DFT results

According to mBEEF, PbSi6C3 (R3m) has an electronic DOS in a window of about ±0.2 eV centered on the Fermi energy of 0.137 states/eV per atom.
At the PBEsol level, Rb2SnSe2O8 (R-3m, no. 166) shows a bulk elastic modulus of 40 GPa.